DFT results

Formula, Space group, Method, B0 [GPa]
AgGa3Sb2Te2, "P-4m2, no. 115", r2SCAN+rVV10, 52